DFT results

| Compound | Space group | System | Method | a-axis length [angstrom] | Lattice parameter c [angstrom] | Mean dopant–neighbour distance over the 4 closest atoms [angstrom] | Relative change in volume per atom [%] |
|---|---|---|---|---|---|---|---|
| ZnTe | P6_422, hexagonal | Se_Te, sublattice concentration 1/12 | r²SCAN | 4.276 | 9.662 | 2.549 | -1.755 |